Simulation summary

At the r2SCAN meta-GGA level, sodium orthoplumbate (#63) shows a formation energy from the elements of -1.4 eV per atom.
According to r2SCAN meta-GGA, Bi$_{2}$ZnZrO$_{6}$ (#4) has a formation energy from the elements of -2.0 eV per atom.
At the r2SCAN meta-GGA level, Ag$_{3}$B$_{2}$ (#127) shows a formation energy from the elements of 0.6 eV per atom.
According to r2SCAN meta-GGA, CuSiO (#1) has a formation energy from the elements of -1.5 eV per atom.
At the r2SCAN meta-GGA level, Ag$_{2}$TiWO$_{6}$ (#74) (spin-paired calculation) shows a formation energy from the elements of -1.9 eV per atom.
According to r2SCAN meta-GGA, Li$_{2}$IrTeSe$_{5}$ (#2) has a formation energy from the elements of -0.6 eV per atom.
According to r2SCAN+U, MnV4O5 (R-3m) has a formation energy from the elements of -2.1 eV per atom.
At the r2SCAN+rVV10 level, GeW2O6 (P21/m) shows a formation energy from the elements of -2.0 eV per atom.
According to r2SCAN meta-GGA, Sr$_{2}$Gd$_{2}$O$_{5}$ (#55) has a formation energy from the elements of -3.4 eV per atom.
At the r2SCAN+U level, KFeO(CO$_{3}$) (#62) shows a formation energy from the elements of -1.7 eV per atom.
At the r2SCAN meta-GGA level, CaLa$_{3}$Mg$_{5}$ (#164) shows a formation energy from the elements of -0.1 eV per atom.
At the r2SCAN+rVV10 level, 1T-tin(IV) sulfide shows a formation energy from the elements of -0.5 eV per atom. In the lab, SnS2 (P-3m1) shows a formation enthalpy of -153.6 kJ/mol, or -0.53049 eV/atom (berndtite, 298 K).